Computed values

crystal & space group & theory & mixing enthalpy with respect to Cmcm Mn$_3$SnN and Cmcm Mn$_3$SnC [meV/atom] & Poisson's ratio (Voigt–Reuss–Hill average) & polycrystalline P-wave velocity [km/s] & transverse elastic wave velocity in the polycrystal [km/s] & Debye characteristic temperature from elastic data [K] \\
\hline
Mn6Sn2CN & C2/m & GGA-PBEsol & 0.945 & 0.345 & 5.380 & 2.618 & 380.8 \\